DFT results

- Hg₂CdS₃ in Cc: r2SCAN+rVV10, harmonic lowest optical phonon at Γ (negative if imaginary) by r2SCAN 19 cm⁻¹, highest phonon at Γ without the LO shift by r2SCAN 296 cm⁻¹, lowest phonon among the waves that double the cell (negative if imaginary) by r2SCAN 18 cm⁻¹, most imaginary phonon (negative, or 0 if there is none) by r2SCAN 0 cm⁻¹, top of the phonon spectrum by r2SCAN 296 cm⁻¹, mean phonon frequency by r2SCAN 157 cm⁻¹
- InAlSb₂ in P4̄m2: HSE06 with spin-orbit coupling band gap with spin-orbit coupling in HSE06 1.02 eV, split-off energy of the valence edge in HSE06 0.768 eV, spin splitting at the valence edge in HSE06 0.000 meV, linear coefficient of the valence edge's spin splitting in HSE06 0.04 eV Å, share of Rashba's pattern in the valence edge's spins in HSE06 0.00 %, spin splitting at the conduction edge in HSE06 0.000 meV
- CaPb2Bi2 in Cmcm: DFT-r2SCAN volume 31.5 Å³/atom
- Al₂CS in R3̄m: r2SCAN+rVV10 energy of formation -0.72 eV/atom
- AgCdInS₃(001) slab in Cm: r2SCAN+rVV10 surface energy 0.58 J/m2
- DyPdIn(101̄1) slab in P6̄2m: DFT-r2SCAN surface energy 1.26 J/m2
- Sr₃Fe₂O₇(001) slab in I4/mmm: DFT-r2SCAN work function 2.89 eV
- Ba₃Y₄O₉ in R3̄m: r2SCAN+rVV10 energy of formation -3.50 eV/atom